First-principles data

Calculations on N_C (site 1 of 3) in Zr6C5 (space group C2/m) (1 in 15) with HSE06 (remark: doubtful: it includes the strain energy of another functional's geometry) yield a substitution energy of -1.9 eV. With PBEsol, we obtain for P_As in Pd4Cu3As (space group I4/mmm) (1 in 4) a substitution energy of -0.2 eV. Calculations on Bi substituting for S in GeS2 (space group I-42d) (1 in 20) with r2SCAN yield a substitution energy of 1.5 eV. Calculations on Cd substituting for Al (3-fold site) in Hf2Al2Si2C5 (space group R3m) (1 in 8) with HSE06 yield a substitution energy of 4.1 eV. Calculations on Ga_Fe (next to 8 Fe) in Fe11Si5 (space group Pm-3m) (1 in 22) with PBEsol yield a substitution energy of 0.0 eV. With vdW-DF, we obtain for S_Se (next to 1 Cd, 2 Hg and 1 Zn) in Cd2HgZn3Se6 (space group Cm) (1 in 18) (remark: doubtful: it includes the strain energy of another functional's geometry) a substitution energy of -0.3 eV. Calculations on Br_Se (site 2 of 2) in Y5SbSe4 (space group C2/m) (1 in 20) with HSE06 (remark: doubtful: it includes the strain energy of another functional's geometry) yield a substitution energy of 1.9 eV. With r²SCAN+rVV10, we obtain for Cr_Fe (site 1 of 3) in Fe3Co5 (space group P4mm) (1 in 12) (remark: doubtful: it includes the strain energy of another functional's geometry) a substitution energy of 1.0 eV. Calculations on Ru_Bi (6-fold site) in BiO2 (space group P-1) (1 in 12) with r²SCAN+D3(BJ) yield a substitution energy of -0.2 eV. Calculations on Sn_Bi (8-fold site) in CaCuBi2 (space group P4/nmm) (1 in 16) with PBEsol yield a substitution energy of 0.1 eV. Calculations on Pb_Hf in zircon-type HfSiO4 (1 in 6) with revTPSS (remark: doubtful: it includes the strain energy of another functional's geometry) yield a substitution energy of 8.8 eV. With rVV10, we obtain for Si_Se in skippenite (Bi2Se2Te) (1 in 14) a substitution energy of 2.4 eV. Calculations on Sn_Ge (4-fold site) in Y2Co4GaGe3 (space group C222) (1 in 9) with r²SCAN+SOC yield a substitution energy of 0.7 eV. With PET-MAD-S 1.6 (machine-learned potential), we obtain for Sn substituting for Al (8-fold site) in Pd5Al3 (space group Pbam) (1 in 12) a substitution energy of 1.5 eV. Calculations on In_Ge in ZnGeSn2O6 (space group R3) (1 in 4) with HSE06 (remark: doubtful: it includes the strain energy of another functional's geometry) yield a substitution energy of -1.5 eV. Calculations on P_S (site 2 of 5) in a sheet of ZrSn4S10 (1 in 20) with TM (remark: doubtful: it includes the strain energy of another functional's geometry) yield a substitution energy of 2.4 eV. With HSE06, we obtain for As substituting for Si in MoNi2Si2 (space group P4/mbm) (1 in 12) a substitution energy of 1.3 eV. With r²SCAN+SOC, we obtain for Pb_In in InAu5Sb2 (space group P2_1/m) (1 in 4) (remark: doubtful: it includes the strain energy of another functional's geometry) a substitution energy of 0.2 eV. Calculations on Ta_Hf in HfGe2 (space group C2/c) (1 in 10) with PET-OMat-S (machine-learned potential) yield a substitution energy of 1.3 eV. With r²SCAN+rVV10, we obtain for H_O in Zr3O (space group P6_322) (1 in 6) a substitution energy of 5.6 eV. With HSE06, we obtain for P_C in MAX-phase Ti2GaC (1 in 8) a substitution energy of 1.3 eV. With r²SCAN+SOC, we obtain for Ge_Si in Be2Si2P3As (space group C2) (1 in 16) (remark: doubtful: it includes the strain energy of another functional's geometry) a substitution energy of 0.4 eV. With r2SCAN, we obtain for Mg_Sc in ScRh3C (space group Pm-3m) (1 in 8) a substitution energy of 1.2 eV. Calculations on P substituting for O in CaScAsO (space group Pmma) (1 in 8) with AM05 (remark: doubtful: it includes the strain energy of another functional's geometry) yield a substitution energy of 6.7 eV. With HSE06, we obtain for Se_Cl (2-fold site) in tetragonal CsSrCl3 (1 in 18) a substitution energy of 3.1 eV. With SCAN+rVV10, we obtain for Se substituting for Te (next to 2 Cd and 2 Mg) in Mg3CdTe4 (space group P-4m2) (1 in 16) (remark: doubtful: it includes the strain energy of another functional's geometry) a substitution energy of -0.6 eV. With PBEsol, we obtain for Ga_Zn (site 2 of 3) in Ca5Zn3 (space group Fmmm) (1 in 12) a substitution energy of -0.5 eV. With r2SCAN, we obtain for Ga_Si (site 1 of 2) in CaLaAgSi3 (space group Fmmm) (1 in 12) a substitution energy of 0.0 eV. With PBEsol, we obtain for Ge_Se in zincblende BeSe (1 in 27) (remark: doubtful) a substitution energy of 4.4 eV. With LDA, we obtain for Fe_Mn in MnTe2 (space group P-3m1) (1 in 9) (remark: doubtful: it includes the strain energy of another functional's geometry) a substitution energy of 0.2 eV. Calculations on La_Ba (site 2 of 2) in Ba2SiTe4 (space group P2_1/m) (1 in 8) with vdW-DF (remark: doubtful: it includes the strain energy of another functional's geometry) yield a substitution energy of 1.3 eV. With PBEsol, we obtain for Cl_O (next to 3 Lu) in La2LuScO6 (space group P-6m2) (1 in 24) (remark: doubtful: two programs disagree under PBEsol) a substitution energy of 3.5 eV.